Q: What does r2SCAN meta-GGA give for an O vacancy with added F near the interface of Al2O3 on 4H-SiC(0001) (0.8 Å into the amorphous Al2O3 from interface 1, the Si face, (0001), of 4H-SiC against Al2O3) (remark: one site in one model; includes a wider rearrangement of the stack; not checked against measurements)?
A: The binding energy (positive if bound) relative to interstitial F 2.8 Å into the amorphous Al2O3 (Fermi level at mid-gap of 4H-SiC) is 1.42 eV and the binding energy (positive if bound) relative to interstitial F 2.8 Å into the amorphous Al2O3 (Fermi level at the CBM of 4H-SiC) is -1.15 eV.